Compound	Symmetry	Case	Method	Remark	Result
Ir(111), with a quarter layer of O in fcc hollows (2×2)	-	band of the bend of CH bonded to two C and Ir (mixed with the C-C stretch of CH bonded to two C and Ir; the 4th highest in wavenumber of 6 such; one mode per cell) at the reacting site after the step RuCp2 → Ru(C5H5)* + C5H5*, 1.0 nm² surface cell	rev-vdW-DF2	not checked against measurements; the product may have lower forms	infrared intensity (per cell, field normal to the surface) 0.4 km/mol
adsorbate-free Cu(111)	-	C atom (in C6H5CoO; bonded to H, 2 C and Co; one of 5 alike) of the adsorbed product of the step CoCp(CO)2 → Co(C5H5)(CO)* + CO*, surface coverage 1.14 nm⁻²	r2SCAN+rVV10	not fully relaxed in its magnetic state; the product may have lower forms	bond length C-H 1.08 Å; shortest bond length C-C 1.42 Å; longest bond length C-C 1.43 Å; bond length C-Co 2.11 Å; height above the adsorbate-free surface's top heavy atom 3.1 Å
pristine rutile SnO$_{2}$(110)	-	etch step *OH + *OH → *O + H2O(g) (H2O forming from OH and a neighbouring OH; once the site has reacted with 2 HF), cell area 1.29 nm²	r2SCAN+rVV10	not checked against measurements; sensitive to the slab's thickness; the initial surface may have a lower form	activation barrier 2.35 eV; reverse barrier (from the adsorbed products) 0.83 eV
cubic yttrium(III) oxide	-	complex formed by a fluorine substitutional on oxygen and a silicon substitutional on yttrium, charge +2, C1 symmetry, local vibrational mode: the 2nd highest of 4	PBEsol at r2SCAN's lattice	its lab check passed, but had no case like this	harmonic wavenumber 753 cm-1
hexagonal gallium(III) nitride	-	complex formed by a magnesium substitutional on gallium and a magnesium substitutional on gallium, charge -1, spin 1/2, about Cs symmetry, nucleus: Mg with 4 N at 2.01 to 2.10 Å, part of the defect, 2.1 Å from the atom with the most spin	DD-PBE0 on HSE06 geometries	-	quadrupole coupling eQVzz/h of ²⁵Mg 10.1 MHz; net spin on the atom (in its Voronoi cell) 0.013 electrons
bare β-Ga2O3(010)	-	B atom (in B2H5; bonded to 4 H and B) of reacted B2H6 (split into B2H5 (on O) and H (on Ga)), coverage 0.73 per nm²	HSE06 ΔSCF on r2SCAN+rVV10 geometries	its lab check passed, but had no case like this; the surface is metastable, as it has a lower form; other products may be lower	core-level B 1s binding energy (from the vacuum level of the adsorbate-free surface, calibrated to one measured line) 195.33 eV
alpha-quartz SiO2	P3221	C on Si's site next to a vacancy of O, net spin 1 μB at charge -1 and 0 μB at charge -2	HSE06	it has rearranged away from the named sites	mass-weighted displacement ΔQ between the charge states (-1/-2) 3.33 amu^½ Å; largest displacement of an atom between the charge states (-1/-2) 0.27 Å
rutile GeO2	P42/mnm	interstitial H, charge +1, no free-carrier scattering, 1e20 defects/cm³, averaged over directions	HSE06 (partly with r2SCAN force constants) + T-matrix and Boltzmann transport	the same calculation in r2SCAN missed its lab check on dopants that give free carriers; the defect's scattering is probably a little low	reduction of the lattice thermal conductivity at 300 K 7.7 %; added thermal resistivity at 300 K 1.6 m K/kW
amorphous In-Ga-Zn oxide (In:Ga:Zn = 5:1:6)	-	In atom (bonded to 6 O; to 5 O without the defect; 3.72 Å from the defect) at an O vacancy (charge +2; the missing O was bonded to 3 In and 1 Ga; nearest metals In at 2.4 Å, In at 2.5 Å, Ga at 2.6 Å, In at 2.8 Å and Zn at 3.4 Å)	HSE06 on r2SCAN geometries	such values missed their lab check, which had only other elements; a learned potential made the glass	quadrupole coupling C_Q of ¹¹⁵In 271 MHz
near-interface O vacancy in SiO$_{2}$/GaN(1$\bar{1}$00)	-	d = 3.9 Å from interface 1 into a-SiO$_{2}$, local coordination 2 × Si	HSE06	one site in one model; a metastable level; this method missed its lab check; includes rebonding	vertical level above valence band of GaN (charge +1 to 0) 2.36 eV; relaxation energy after the vertical transition (charge +1 to 0) 2.00 eV; mass-weighted displacement ΔQ between the charge states (+1/0) 4.6 amu^½ Å
adsorbate-free Si$_{0.25}$Ge$_{0.75}$(001)-2×1	-	band of the antisymmetric P-H stretch of PH2 bonded to Si (one mode per cell) at the reacting site after the step PH3(g) → PH2* + H* (at the two atoms of one dimer (bare Si and bare Si)), 2.5 nm² surface cell	rev-vdW-DF2	the product may have lower forms	mean length of the stretching bonds 1.437 Å
bimolecular gas-phase exchange Ga(CH$_{3}$)$_{3}$ + BBr$_{3}$ → Ga(CH$_{3}$)$_{2}$Br + BBr$_{2}$CH$_{3}$	-	-	transition-state theory with Eckart tunneling on r2SCAN-D4//ωB97X-D3(BJ)	not checked against measurements	log10 of the rate constant in cm³ molecule⁻¹ s⁻¹ (100 °C, high-pressure limit) -17.9; log10 of the rate constant in cm³ molecule⁻¹ s⁻¹ (200 °C, high-pressure limit) -17.2; log10 of the rate constant in cm³ molecule⁻¹ s⁻¹ (300 °C, high-pressure limit) -16.8; log10 of the rate constant in cm³ molecule⁻¹ s⁻¹ (400 °C, high-pressure limit) -16.4
rhombohedral LaAlO3	R-3c	interstitial Si	G0W0 from r2SCAN + r2SCAN relaxation energies	r2SCAN misplaces the host's 4f levels; a lower state may be missing; a charge may not be stable; the host's gap may be too narrow; not converged with the cell's size; not checked against measurements	transition level above valence band (+3/+2) 3.41 eV
zircon-type hafnium orthosilicate	-	copper substitutional on hafnium	r2SCAN	-	Bader charge of the Cu atom (defect charge +1) 1.55 e; Bader charge of the Cu atom (defect charge -1) 1.55 e; Bader charge of the Cu atom (defect charge -2) 1.37 e; Bader charge of the Cu atom (defect charge -3) 0.82 e
three-coordinate B bonded to three Si atoms in place of a dangling-bond Si near the HfO$_{2}$/Si(001) boundary	-	0.7 Å inside the Si from interface 2, where its bottom (001) surface meets HfO$_{2}$	r2SCAN	one site in one model; the same calculation in HSE06 missed its lab check	transition level above valence band of Si (0/-1) 0.51 eV
non-crystalline In–Ga–Zn oxide with [In]:[Ga]:[Zn] = 10:1:1	-	In atom (with a share of the trapped electrons; neighbours O at 2.09, 2.21, 2.32 and 2.38 Å; nearest metal In at 3.03 Å; 2.85 Å from the defect) at interstitial H (charge -1; as a hydroxyl; nearest metals Zn at 2.5 Å, In at 2.6 Å, In at 2.8 Å, In at 2.9 Å and In at 3.3 Å)	r2SCAN	a learned potential made the glass; it may ionize in a larger cell; metals trap two of the electrons, and in HSE06 such forms are almost never as stable as charge +1	gain of s electrons in the atom's sphere (relative to the same atom without the defect) 0.13
orthorhombic (Pca2_1) Hf$_{0.5}$Zr$_{0.5}$O$_{2}$(001) ferroelectric capacitor with Ni(111) electrodes at zero bias	-	8 cation layers thick, ordered alloy, fcc Ni strained to match the film, abrupt interfaces, single domain, polarization relative to cubic fluorite	LDA on r2SCAN+rVV10 geometries	the same calculation in HSE06 missed its lab check	electron barrier (interface that the polarization points away from) 1.57 eV; electron barrier (interface that the polarization points toward) 2.23 eV; hole barrier (interface that the polarization points away from) 2.43 eV; hole barrier (interface that the polarization points toward) 1.77 eV
ScAl	No. 221	Re impurity, chemical-potential range limited by precipitation of the pure elements or by vacancies forming spontaneously, without other compounds as competing phases	PBEsol on r2SCAN geometries	the same calculation in r2SCAN missed its lab check; this route is in doubt	equilibrium activation energy of diffusion by Sc vacancies, from its most stable site (Sc-rich) 5.34 eV; equilibrium activation energy of diffusion by Sc vacancies, from its most stable site (Al-rich) 2.54 eV
gas-phase abstraction by OH from Rh(EtCp)(CO)2 giving Rh(cyclo[C(CH$_{2}$CH$_{2}$)CHCHCHCH])(CO)$_{2}$ and H$_{2}$O	-	-	ωB97X-D3(BJ)	-	reaction entropy at 298 K and 1 bar 14.9 J/(mol K); zero-point contribution to the reaction enthalpy -6.5 kJ/mol
adsorbate-free Pt(111)	-	surface Pt atom (bonded to H and 9 Pt, and to Ge of the adsorbate; 0.1 Å above the adsorbate-free surface's top heavy atom; one of 3 alike) beside reacted GeH4 (split into GeH (on Pt) and 3 × H (on Pt)), surface coverage 0.94 nm⁻²	r2SCAN+rVV10	other products may be lower	bond length Pt-H 1.83 Å; shortest bond length Pt-Pt 2.79 Å; longest bond length Pt-Pt 2.87 Å; bond length Pt-Ge (to the adsorbate) 2.37 Å
β-ZrF4(100) with one added ZrF4 unit	-	reaction Zr* + F* + iPrOH(g) → Zr(OiPr)* + HF(g) at the added Zr atom (originally bonded to 6 F), 1.54 nm² cell	ωB97M-V//r2SCAN+rVV10	not checked against measurements	reaction energy of the ligand's uptake -0.10 eV
O vacancy in amorphous In–Zn–O with a cation ratio In:Zn of 5:1	-	174-atom model no. 4, E$_{F}$ = E$_{CBM}$, chemical potential from ½O$_{2}$	HSE06 (relaxed in HSE06)	a learned potential made the glass; not checked against measurements	formation energy at the most stable site (charge +2) 1.01 eV
β-Si3N4(0001) with 6.0 NH2 and 6.0 NH per nm²	-	etch step (*N)2(*NH)Si(SH) + HCl(g) → (*N)2(*NH)SiCl + H2S(g) (HCl replacing SH), 1.50 nm² cell	r2SCAN+rVV10	a proton is already shared or passed in the adsorbed state	zero-point correction to the adsorption energy before reaction 0.15 eV
Nb (niobium metal)	No. 229	chlorine interstitial migration, at 1 bar Cl$_{2}$, assuming a dilute solution and no compound formation	RPBE + harmonic transition-state theory on rescaled r2SCAN geometries and vibrations	not checked against measurements	log10 of the permeability in atoms/(m s) (100 °C) -15.1; log10 of the permeability in atoms/(m s) (400 °C) -0.6; log10 of the permeability in atoms/(m s) (800 °C) 6.2
a-In-Ga-O (cation ratio In:Ga = 1:2)	-	In atom (with a share of the trapped electrons; neighbours O at 2.15, 2.21, 2.26, 2.41 and 2.58 Å; nearest metal Ga at 2.79 Å; 1.75 Å from the defect) at an O vacancy (charge 0; the missing O was bonded to 2 In and 1 Ga; nearest metals Ga at 1.5 Å, In at 1.8 Å, In at 2.3 Å, Ga at 3.4 Å and Ga at 3.4 Å)	r2SCAN	a learned potential made the glass	gain of s electrons in the atom's sphere (relative to the same atom without the defect) 0.11
a-Ga-Zn-O (cation ratio Ga:Zn = 1:1)	-	O atom (bonded to 2 Ga and 2 Zn; 3.12 Å from the defect) (the lower in coupling of 2 such) at an O vacancy holding two H (charge 0; as two H on metals; the missing O was bonded to 2 Ga and 1 Zn; nearest metals Ga at 1.8 Å, Ga at 1.9 Å, Zn at 2.4 Å, Zn at 2.6 Å and Ga at 3.4 Å)	LAK on r2SCAN geometries	such values missed their lab check; a learned potential made the glass; includes a lasting rearrangement of the glass; the sign means little, as η is near 1	quadrupole coupling C_Q of ¹⁷O -2.77 MHz
Zn on Hf's site near the interface of amorphous HfO2 on amorphous InGaZn4O7	-	1.9 Å into the amorphous HfO2 from interface 2, at a site bonded to 8 O	HSE06	one site in one model; a charge may be bound only by the small cell; this method missed its lab check	isotropic O-17 hyperfine coupling of the atom with the most spin (charge state -1) -62.4 MHz
bulk InSb (F-43m) in which 1.56% of the indium sites are occupied by beryllium (impurity density 2.3×10²⁰ cm⁻³)	-	without spin-orbit coupling, r2SCAN+rVV10 cell size and shape kept as before doping, periodically spaced neutral dopants	LAK on r2SCAN geometries	the same calculation in HSE06 missed its lab check	theoretical change in the band gap on doping (between the host-like band edges) 0.006 eV
reaction Rh(MeCp)(chd)* → Rh(cyclo[CH2CHCHCHCHCH])(MeCp)* + H* on Rh(111) precovered with 10.2 H per nm²	-	1.57 nm² cell, chd: 1,3-cyclohexadiene	optB88-vdW//rev-vdW-DF2	the same calculation in rev-vdW-DF2 missed its lab check on clean surfaces' barriers	activation barrier from the adsorbed reactant 0.78 eV; energy of the transition state less that on the clean surface, both relative to the gas 0.13 eV
the aqueous cleavage of the Si-O bond of Si(OH)2F-OSi(OH)3 (a cluster model of SiO2) by water	-	6 further explicit waters, in pure water, associative path	ωB97M-V/SMD//B3LYP-D4	this method missed its lab check	electronic energy of the reactant complex relative to the separated reactants -75.3 kJ/mol; electronic energy of the first transition state relative to the separated reactants (Si-O forms) -46.7 kJ/mol; electronic energy of the first intermediate relative to the separated reactants (adduct) -59.7 kJ/mol; electronic energy of the second transition state relative to the separated reactants (H transfer) -33.7 kJ/mol; electronic energy of the second intermediate relative to the separated reactants (adduct) -49.9 kJ/mol; electronic energy of the third transition state relative to the separated reactants (H transfer) -32.4 kJ/mol
diamond cubic Si	Fd-3m	Zn on Si's site next to interstitial Co, in its lowest form at each charge	HSE06	the spin is unsure; a charge isn't stable at this strain	change in formation energy at -2% biaxial strain in the (001) plane in the most favourable orientation (charge +1, Fermi level at the valence band top) 125 meV; change in formation energy at +2% biaxial strain in the (001) plane in the most favourable orientation (charge +1, Fermi level at the valence band top) 28 meV; change in formation energy at -1% strain under uniaxial stress along [110] in the most favourable orientation (charge +1, Fermi level at the valence band top) 57 meV
CuCl$_{2}$(001) surface	-	reaction Cu* + 2 Cl* + PF3(g) → Cu vacancy + CuCl2(PF3)(g) at a top Cu atom (originally bonded to 4 Cl), 1.67 nm² supercell	r2SCAN+rVV10	not checked against measurements; a lower magnetic state may exist	overall reaction energy per atom removed 2.70 eV